First-principles data

NH₅FeP₃O₁₀ [C2/c]
functional: HSE06
highest Fe on-site moment magnitude within atom-centered spheres: 4.13 Bohr magnetons

NiCoCrO₄ [P4₁22]
functional: HSE06
highest Co on-site moment magnitude within atom-centered spheres: 2.88 Bohr magnetons
highest Cr on-site moment magnitude within atom-centered spheres: 2.40 Bohr magnetons
highest Ni on-site moment magnitude within atom-centered spheres: 1.64 Bohr magnetons
highest O on-site moment magnitude within atom-centered spheres: 0.11 Bohr magnetons